DFT results

BiAsFeAlO6 in R3 by PBE (remark: doubtful: the cell and its end members may not have kept one structure) → energy of mixing from Bi2FeAlO6 and As2FeAlO6 in the R3 structure 28.91 meV/atom